Computed values

With r2SCAN, we obtain for a S_P center in BaGaO₈P₂ (space group C2/m, #12) (on 1 of 8 sublattice sites) a substitution energy of 1.24 eV.
With PBEsol, we obtain for a H_O center (site 4 of 8) in O₂Si (space group C2/m, #12) (on 1 of 24 sublattice sites) a substitution energy of 6.65 eV.
With MACE-MPA-0+D3(BJ) (machine-learned potential), we obtain for a Se_Te center in BiGeTe₃ (space group P-31m, #162) (on 1 of 18 sublattice sites) a substitution energy of -0.28 eV.
With SevenNet-l3i5 (machine-learned potential), we obtain for a Ca_Li center in lithium barium ruthenium oxide LiBa₂RuO₆ (space group R-3m, #166) (on 1 of 4 sublattice sites) a substitution energy of -2.68 eV.
With PBEsol, we obtain for a Gd_Nb center in ilmenite-type LiNbO₃ (on 1 of 8 sublattice sites) a substitution energy of 3.01 eV.
With PET-MAD-S 1.6 (machine-learned potential), we obtain for a Cd_In center (next to 4 As) in As₂Ga₂In₃Sb₃ (space group F222, #22) (on 1 of 9 sublattice sites) a substitution energy of 0.58 eV.
Calculations on an In_Ga center (2-fold site) in Sr-Ni-Ga compound SrNi₂Ga₉ (space group P6/mmm, #191) (on 1 of 18 sublattice sites) with r2SCAN (remark: doubtful: the cell's symmetry or starting geometry may have kept it from a lower structure) yield a substitution energy of 0.64 eV.
With AM05, we obtain for an Al_Zn center (next to 12 Zn) in Pd-Zn compound PdZn₇ (space group Fm-3m, #225) (on 1 of 28 sublattice sites) (remark: doubtful: it includes the strain energy of another functional's geometry) a substitution energy of 0.18 eV.